DFT results

formula; symmetry; case; theory; remark; result
AlN(10-10), otherwise clean; -; "reaction OH* + H* → O* + H2(g) (elimination from an adsorbed fragment; the group's H leaves with the other site's H, and its O atom bonds to that site) at two bonded surface atoms (Al-OH and N-H), 1.23 nm² surface cell"; r²SCAN+rVV10; -; post-reaction bond distance R(O-N) of the newly formed bond 1.55 Å
rutile TiO2 with 1 Pb for Ti and 2 interstitial H in 16 formula units; -; lowest arrangement found, stress-free, space group P1, the ideal rutile cell's axes a ≤ b, single domain at 0 K and fixed strain; LDA; "the same calculation in r2SCAN+rVV10 missed its lab check; the rutile cell can't hold a distortion that may lower it; the gap is narrow, which makes responses unsure; undoped rutile TiO2 comes out much too soft"; "differential permittivity along c averaged over fields from −1 to +1 MV/cm 149; induced polarization at 1 MV/cm in the stiffer direction along the c axis 12.04 μC/cm2; W_st at 1 MV/cm (along c, stiffer sense) 5.78 J/cm³; change in c-axis polarization on applying 1 MV/cm along c with the softer polarity 14.14 μC/cm2; electrostatic energy density stored under a field of 1 MV/cm applied in the softer sense of the c axis 7.16 J/cm³"
NiAl; Pm-3m; randomly placed F atoms on Ni sites, c = 6.1/100 per lattice site, or 12% relative to Ni sites only; r²SCAN on PBEsol geometries; many defects may have changed form on relaxing; "estimated relative weight of Ni states in the Fermi-level PDOS 89 %; estimated relative weight of Al states in the Fermi-level PDOS 10 %; estimated relative weight of F states in the Fermi-level PDOS 1 %"
attack of HF2⁻, accompanied by NH4⁺, that cleaves the Ge–O bond of Ge(OH)3-OGe(OH)3 (a molecular model of GeO2) in water; -; 1 M pre-complexed etchant, +3 explicit H2O, associative route; ωB97M-V/SMD//B3LYP-D4; this method missed its lab check; complexation free energy at 25 °C (reactant complex minus separated reactants) 2.9 kJ/mol
amorphous HfO2 on amorphous SiO2; -; "O atom (bonded to 1 Si at 1.62 Å and 1 Hf at 1.98 Å with an angle of 130°; 2.4 Å from the defect's centre; 1.5 Å into the amorphous SiO2 from the interface) at interstitial H (charge -1; 1.5 Å into the amorphous SiO2 from the interface) in a stack"; r²SCAN ΔSCF on HSE06 geometries; "atoms' shifts narrowly missed their lab check; one small model of the interface"; O 1s binding energy shift with respect to the same atom without the defect -2.49 eV
the reaction H2* → 2 H* on Ni-terminated δ-Ni2Si(100) (axes b < a < c) precovered with 5.7 SiCl per nm²; -; 1.05 nm² cell; optB88-vdW//rev-vdW-DF2; the same calculation in rev-vdW-DF2 missed its lab check on clean surfaces' barriers; "intrinsic activation energy of the surface step, from the adsorbed reactant 0.26 eV; reverse barrier height, E_b,rev, from products at infinite separation on the surface 0.32 eV; E_TS relative to the gas-phase reactant -0.06 eV; ΔE_TS relative to the clean surface (gas-phase reference for both) -0.02 eV"
otherwise H-terminated GaN(0001) under −3.0% in-plane strain; -; "reaction NH3(g) + CH3* → NH2* + CH4(g) (exchange with a surface group; the molecule's H atom bonds to the surface group's C atom, and the rest of the molecule stays on the surface) at a surface Ga atom, θ_H = 0.75 ML, neighbouring Ga site occupied by H, cell area 0.99 nm²"; transition-state theory on rev-vdW-DF2//r²SCAN+rVV10; not checked against measurements; "log10 of the number of barrier crossings per second per free site from the gas at 1 Torr, 700 °C 3.3; log10 of the number of barrier crossings per second per free site from the gas at 1 Torr, 900 °C 3.1; log10 of the number of barrier crossings per second per free site from the gas at 1 Torr, 1100 °C 3.0; log10 k_ads→TS (k in s⁻¹) at 700 °C 6.2; log10 k_ads→TS (k in s⁻¹) at 900 °C 7.4; log10 k_ads→TS (k in s⁻¹) at 1100 °C 8.2"
4H-SiC; -; silicon-site vanadium adjacent to a silicon monovacancy, 4H polytype, charge -1, spin 1, on the hexagonal site of Si and the quasi-cubic site of Si, about Cs symmetry, nucleus: Si with 4 C at 1.84 to 1.90 Å, 1.84 Å from the atom with the most spin, mean of 2 alike; DD-PBE0 on HSE06 geometries; -; net spin within the atom's Voronoi cell 0.012 electrons
Langmuir–Hinshelwood step acac(a) + HCOOH(a) → Hacac(a) + HCOO(a) over Ir(100); -; Hacac: acetylacetone (enol), acac: acetylacetonate; rev-vdW-DF2; the barrier may be too low, as DFT didn't follow the whole path; "length of the breaking O-H bond in the transition state 1.31 Å; d_TS(O-H), forming bond 1.16 Å; imaginary frequency of the transition state (magnitude, rigid slab) 690 cm⁻¹; q_Bader(ads) at the TS -1.15 e; ZPE correction to the forward barrier -0.10 eV"
α-Al2O3; -; nickel at an interstitial site, charge state 0, orientational average; r²SCAN + T-matrix and Boltzmann transport; this method missed its lab check; "lattice thermal conductivity at 300 K for a defect concentration of 1 × 10¹⁷ cm⁻³ 39.5 W/mK; phonon heat conductivity for 1 × 10¹⁸ defects per cubic centimetre at 300 K 39.2 W/mK; κ_ph (T = 300 K, n_def = 1 × 10¹⁹ cm⁻³) 36.6 W/mK; lattice thermal conductivity at 300 K for a defect concentration of 1 × 10²⁰ cm⁻³ 25.3 W/mK; κ_L at 300 K with 1 × 10²¹ defects/cm³ 9.87 W/mK"
Be-Ge co-doped h-BN-like AlN (12.5% Be, 12.5% Ge of cation sites), constrained to be planar; -; fully relaxed Al36Be6Ge6N48 supercell, one special quasi-random structure; r2SCAN; not checked against measurements; E − E_wz 300.1 meV per formula unit
excess Mo atom in non-crystalline Hf2Si2O5N2; -; E_F halfway between the valence and conduction band edges; PBEsol on r²SCAN geometries; "not checked against measurements; a learned potential made the glass"; charge state with the lowest formation energy 2 e
A-type La2O3; -; lanthanum-site chromium, charge +1, spin 1, about C3v symmetry, nucleus: La with 7 O at 2.36 to 2.67 Å, 3.98 Å from the atom with the most spin, mean of 6 alike; DD-PBE0 on HSE06 geometries; -; net spin within the atom's Voronoi cell 0.001 electrons
cubic Y2O3; -; yttrium-site silicon adjacent to yttrium-site silicon, +2 charge state, on the yttrium site with 6 oxygen neighbors between 2.25 and 2.33 Å; r2SCAN; such values missed their lab check, which had only other elements; "initial-state Y 3d BE shift vs. pristine bulk (one atom, 3.0 Å from defect center) 0.65 eV; initial-state Y 3d ΔBE referenced to the defect-free host (1 atom, distance to defect center 3.1 Å, algebraic minimum over 2 nonequivalent sites at that distance) 0.91 eV; initial-state Y 3d core-level shift (CLS, binding-energy scale) from pristine bulk for one atom in the shell 3.1 Å from the defect center, higher in value of the shell's 2 site classes 1.00 eV; initial-state Y 3d BE shift vs. pristine bulk (one atom, 3.2 Å from defect center) 1.09 eV; initial-state Y 3d BE shift vs. pristine bulk (one atom, 4.7 Å from defect center) 0.31 eV; initial-state Y 3d BE shift vs. pristine bulk (one atom, 5.5 Å from defect center) 0.15 eV"
hydroxylated β-Ga2O3(010) surface with 5.8 terminal and 5.8 bridging OH groups per nm²; -; "Zr atom (in Cl3Zr; bonded to 3 Cl, and to 3 O of the surface) of the adsorbed product of the step O-H* + ZrCl4 → O-ZrCl3* + HCl, θ = 0.73 nm⁻²"; r²SCAN+rVV10; the product may have lower forms; "shortest Zr–Cl bond length 2.39 Å; maximum bond distance r_max(Zr–Cl) 2.53 Å; minimum adsorbate–substrate bond length d(Zr–O) 2.06 Å; d_max(Zr–O) to the surface 2.21 Å; vertical distance above the highest heavy atom of the adsorbate-free surface 0.3 Å"
cubic BN; -; native boron interstitial, charge +1, D2d symmetry, local vibrational mode: the highest of 2, mainly a stretch of B-B; HSE06 at r²SCAN's lattice; -; mode frequency (harmonic) 1726 cm⁻¹